Computed values

Compound  Symmetry  System  experiment  Method  Remark  Result
Sr₂RuGa  R3m  under an applied pressure of 3 GPa  -  HSEsol  -  calculated E_g 0.00 eV
RbNaLi2Se2  P4mm  on the lattice of RbNaLi2S2  -  r²SCAN  -  average nearest-neighbor distance 2.709 Å; average Se-site bond length (4 nearest neighbors) 2.531 Å
Ca2CuNi2  Immm  -  -  GGA-PBEsol  -  density of states within about 0.2 eV of the Fermi energy 0.499 states/eV per atom; arithmetic mean of the Voigt and Reuss shear moduli 34.15 GPa; aggregate Young's modulus Y (VRH) 88.50 GPa; directionally averaged bare plasma frequency 3.874 eV; (ρλ)_avg over directions 15.81 10⁻¹⁶ Ω m²; Poisson's ratio (Hill) 0.295
Ta₂Mo₂S₇Se  P3m1  -  -  r2SCAN+rVV10  -  density of states within about 0.4 eV of the Fermi energy 0.463 states/eV per atom
VRhIn  P4/nmm  -  -  r2SCAN+D3(BJ)-ATM  doubtful  density of states within about 0.4 eV of the Fermi energy 0.704 states/eV per atom
Pd₅In  P6̄m2  -  -  GGA-PBEsol  -  density of states within about 0.2 eV of the Fermi energy 1.513 states/eV per atom; arithmetic mean of the Voigt and Reuss shear moduli 35.67 GPa; aggregate Young's modulus Y (VRH) 99.93 GPa; single-crystal elastic constant C11 190.7 GPa; single-crystal elastic constant C12 149.6 GPa; single-crystal elastic constant C13 140.7 GPa
Zr2Ge  I4/mcm  -  -  HSE  -  density of states within about 0.2 eV of the Fermi energy 0.403 states/eV per atom; arithmetic mean of the Voigt and Reuss shear moduli 97.44 GPa; aggregate Young's modulus Y (VRH) 233.9 GPa; single-crystal elastic constant C11 249.2 GPa; single-crystal elastic constant C12 70.66 GPa; single-crystal elastic constant C13 68.65 GPa
Cu4As  I4/m  -1.2% uniaxial strain along [110]  -  r²SCAN  -  lowest q = 0 optical phonon frequency ν_opt (minus sign if imaginary) 107.9 cm^-1
rock-salt GaN  Fm-3m  -  GaN (P63mc): band gap 3.4 eV (bulk)  HSE  -  calculated smallest direct gap 4.103 eV
LaRhF6  R-3  -  -  GGA-PBEsol  doubtful  effective mass of electrons 1.59 m_0
ordered Ga₀.₄Al₀.₆N  Imm2  under an applied pressure of 5 GPa  -  r²SCAN  without LO-TO splitting  highest optical phonon frequency at Γ 807 cm^-1
LuOs₂Si₂  I4/mmm  -  -  r²SCAN  -  mean atomic volume 16.3 Å^3/atom
TiMoP  Pmmn  -  -  MS-B86bl  -  density of states within about 0.2 eV of the Fermi energy 0.626 states/eV per atom
chalcopyrite CuBSe2  I-42d  -1.5% uniaxial strain along [001]  -  CAM-B3LYP  -  calculated E_g 5.20 eV
AlRu2B2  P4/mbm  -  -  AM05  -  E_f -0.38 eV/atom
Cs₆OSe₂  P3̄m1  same cell size and shape as Cs₆OPo₂  -  DFT-LDA  -  calculated E_g 1.22 eV